A ruthenium interstitial defect in c-Si (charge +1, spin 1/2, about D2d symmetry, nucleus: Ru with 10 Si at 2.44 to 2.77 Å, part of the defect and with the most spin) was studied in r2SCAN on HSE06 geometries, where its ∫(ρ↑ − ρ↓) dV over the atom's Voronoi cell equals 0.526 electrons.